Boltzmann equation in PET-MAD, on a structure that the potential relaxed and DFT didn't predicts that Bi6TeO12 [R-3] (temperature: 300) has an off-diagonal share of the lattice thermal conductivity at 300 K in an MLIP-based BTE calculation of 16 %, a relative weight of the four-phonon channel in the scattering of phonons that carry heat, from MLIP-based Boltzmann transport at 300 K of 10 % and a phonon mean free path at 50% cumulative lattice thermal conductivity at 300 K (BTE, machine-learning potential) of 22.1 nm.

r²SCAN+rVV10 predicts that BaInPbH [R3m] has a volume per atom of 28.0 Å³ per atom.